Calculated properties

At the r²SCAN+rVV10 level, PbU2O4F4 (C2/m) shows a shear modulus of 36 GPa and a Young's modulus of 94 GPa. At the r2SCAN level, CaEuSi2N4 (I-4) shows a shear modulus of 76 GPa and a Young's modulus of 195 GPa. According to r2SCAN, MoIrSi (Pnma) has a shear modulus of 136.2 GPa and a Young's modulus of 351 GPa. According to PBE, TaMnSi (P-62m) has a shear modulus of 113.6 GPa and a Young's modulus of 287 GPa.